{"formula": "ferroelectric orthorhombic hafnium(IV) oxide", "case": "N on the O site paired with Al on the Hf site, charge +1, spin 1/2, on the O site with 3 Hf at a mean 2.10 Å, about C1 symmetry, nucleus: Hf with 7 O at 2.05 to 2.27 Å, 3.06 Å from the atom with the most spin", "xc": "r²SCAN on HSE06 geometries", "remark": "the electron may be partly the host's own", "site spin magnetisation (Voronoi-cell integration) [electrons]": 0.009}